| Formula | Space group | Case | Theory | Result |
|---|---|---|---|---|
| Nb4Mo2Si3Ge | Amm2 | - | r2SCAN+D3(BJ) | volume per atom 15.3 A^3/atom |
| ordered Zr0.2Ti0.8Te2 | P-3m1, No. 164 | - | r2SCAN meta-GGA | density of states N(E) averaged over approximately EF ± 0.4 eV 0.450 states/eV per atom |
| Pd6AuAg | P4/mmm | on the lattice of Pd6AuCu | DFT-LDA | calculated bandgap energy 0.00 eV |
| GeBiSbTe4 | - | sheet | SCAN | calculated minimum direct band gap 0.560 eV |